| compound | symmetry | system | experiment | theory | result |
|---|---|---|---|---|---|
| monoclinic FrUTaO6 | P2_1 | temperature: 300 | - | r2SCAN meta-GGA | lattice thermal conductivity along the c axis at 300 K (BTE, r2SCAN) 1.41 W m-1 K-1 |
| monoclinic AlWO4 | C2/m | - | - | r2SCAN+U | net spin moment 0.00 μB/atom |
| trigonal Ca3Cu2Zn2P4 | P-3m1 | - | - | r2SCAN, of the electrons alone, at long wavelengths | index of refraction 3.255; birefringence 0.256 |
| cubic CsPbCl3 | - | - | - | HSE06 hybrid DFT | theoretical E_gap 2.65 eV |
| LiCl | P63/mmc | gap: G0W0 | - | the Bethe-Salpeter equation (on r2SCAN's bands) | Bethe-Salpeter binding energy E_b of the first singlet exciton 1.037 eV; E(first bright exciton) − E(S_1) 0.000 meV; total oscillator strength f_tot of the first bright exciton 27.38 per nm³; ΔE_ST 225.1 meV |
| P2O3 | Fdd2 | - | P2O3 (P21/m): static permittivity = 3.2 (295 K, solid at melting point, slightly impure sample) | HSE06 hybrid DFT | static relative permittivity 4.3 |
| tetragonal Cs3P7 | P4_1 | - | - | r2SCAN meta-GGA | net spin moment 0.00 μB/atom |
| tetragonal NaZnP | P4/nmm | - | - | a calculation of effective masses (r2SCAN on HSE06's structure, without spin-orbit coupling) | effective hole mass m_h* along the direction of smallest mass 0.33 m₀; hole effective mass in the heaviest direction 2.66 m₀; energy separation between the highest and second-highest valence bands at the VBM k-point 0.00 eV; minimum interband spacing to the next-higher band over near-edge electron states 0.45 eV; minimum VB1–VB2 splitting over states near the VBM 0.00 eV; direction-averaged effective mass of electrons or holes, whichever is heavier (r2SCAN) 0.47 m₀ |
| monoclinic TlSbS2 | C2/c | - | - | DFT (PBE) | DOS effective mass m_d* for holes 1.083 m₀; energy separation between the highest and second-highest valence bands at the VBM k-point 0.03 eV |
| NaCo2AuO4 | P-6m2 | temperature: 300 | - | Boltzmann equation in PET-MAD, on a structure that the potential relaxed and DFT didn't | proportion of lattice thermal conductivity due to interband phonon tunnelling at 300 K (Boltzmann transport, machine-learned interatomic potential) 0.0 %; τ_4ph⁻¹/τ_tot⁻¹ for heat-carrying phonons at T = 300 K (machine-learned potential, Boltzmann equation) 7 %; κ-weighted median phonon MFP (MLIP, BTE, 300 K) 48.6 nm |
| cubic KTaO3 | - | - | electron mass = 0.69 m_e (perovskite) | a calculation of effective masses (r2SCAN on HSE06's structure, without spin-orbit coupling) | average hole effective mass (r2SCAN) 2.01 m₀; electron density-of-states effective mass 1.77 m₀; electron effective mass in the lightest direction 0.46 m₀; largest principal value of the conduction-band effective mass tensor 0.46 m₀; interband spacing to the next-higher band at the electron band edge 0.00 eV; DOS effective mass m_d* for holes 7.60 m₀ |
| rhombohedral BaMg2IrH8 | R-3m | - | - | r2SCAN+rVV10, for the best-conducting or the mean polarisation | interband onset energy (interband ε₂ = 1, best-conducting or average polarisation) 0.44 eV; lowest plasmon energy ħω_p (highest-conductivity or averaged polarization) 2.05 eV |